First-principles data

## Cu₄HfY in P4/mmm, no. 123
r2SCAN meta-GGA results
ΔEf: -0.13 eV atom⁻¹

## Al₄Ir₅Mn in P4/mmm, no. 123
r2SCAN meta-GGA results
ΔEf: -0.93 eV atom⁻¹

## Cu₂Pd₆Mg in P4₂/mnm, no. 136
r2SCAN meta-GGA results
ΔEf: -0.25 eV atom⁻¹

## AuCa₃Sb₂ in Pnma, no. 62
r2SCAN+rVV10 results
ΔEf: -1.03 eV atom⁻¹

## Ti3Ni2Pd2Sb4 in Pm
r2SCAN meta-GGA results
ΔEf: -0.51 eV atom⁻¹

## CaBiO2At in I4mm
r2SCAN meta-GGA results
ΔEf: -1.90 eV atom⁻¹

## Pt₄Rh₄Ni in I4/mmm, no. 139
r2SCAN meta-GGA results
ΔEf: -0.04 eV atom⁻¹

## AuMnCl₄ in C2/c, no. 15
r2SCAN+U+rVV10 results
ΔEf: -0.84 eV atom⁻¹